r2SCAN+rVV10 gives the (001) surface of InAsTe3 [P21/m] a surface energy of 0.17 J/m2.
r2SCAN+rVV10 gives the (103) surface of AgCuCdSnSe$_{4}$ [I-4, #82] a surface energy of 0.56 J/m2.
r²SCAN gives the (01-11) surface of Mn$_{2}$Co$_{3}$Al [P-3m1, #164] a surface energy of 2.19 J/m2.
r2SCAN+rVV10 predicts that the (110) surface of MgBe$_{2}$Te$_{3}$ [Cmc2$_{1}$, #36] has a surface energy of 0.46 J/m2.
r²SCAN predicts that the (01-18) surface of AgHf$_{4}$N$_{3}$ [R-3m, #166] has a surface energy of 1.66 J/m2.
r²SCAN gives the (001) surface of V$_{5}$GaC$_{2}$ [Immm, #71] a surface energy of 2.43 J/m2.
r²SCAN gives the (131) surface of Sr$_{2}$Au$_{3}$As [Fmmm, #69] a surface energy of 0.76 J/m2.
r²SCAN predicts that the (110) surface of Gd$_{2}$ZrO$_{5}$ [Pnma, #62] has a surface energy of 1.03 J/m2.